Formula, Symmetry, System, Theory, Computed band gap [eV]
sodium chromium oxide, C2/m, "uniaxial [001] strain of +3%, laterally clamped", DFT-PBE, 1.78